Simulation summary

amorphous gallium zinc oxide with an atomic Ga:Zn ratio of 1:1, Ga atom (bonded to 4 O; 3.75 Å from the defect) at an O vacancy holding one H (charge -1; as H on metal; the missing O was bonded to 1 Ga and 3 Zn; nearest metals Ga at 1.5 Å, Zn at 1.7 Å, Zn at 1.8 Å, Zn at 2.0 Å and Ga at 3.3 Å); DFT-r2SCAN (remark: not checked against measurements; a learned potential made the glass; metals trap two of the electrons, and in HSE06 such forms are almost never as stable as charge +1; without the cell's charged background, about 0.2 eV higher per unit of positive charge; with the core hole its sign may differ); initial-state Ga 1s core-level shift (CLS) from the mean Ga binding energy in the defect-free film 0.12 eV; initial-state Ga 1s core-level binding energy shift relative to the same atom in the defect-free structure -0.12 eV
a-InGaZnO₄, Ga atom (neighbours O at 1.80, 1.86 and 1.98 Å; H at 1.55 Å; nearest metal Zn at 2.77 Å; 1.55 Å from the defect) at an O vacancy holding one H (charge -1; as H on metal; the missing O was bonded to 2 Ga and 1 Zn; nearest metals Ga at 1.6 Å, Zn at 1.6 Å, Ga at 1.9 Å, Zn at 3.6 Å and Ga at 3.8 Å); DFT-r2SCAN (remark: not checked against measurements; a learned potential made the glass; metals trap two of the electrons, and in HSE06 such forms are almost never as stable as charge +1; includes a lasting rearrangement of the glass; without the cell's charged background, about 0.2 eV higher per unit of positive charge; with the core hole its sign may differ); initial-state Ga 1s core-level shift (CLS) from the mean Ga binding energy in the defect-free film -0.03 eV; initial-state Ga 1s core-level binding energy shift relative to the same atom in the defect-free structure 0.05 eV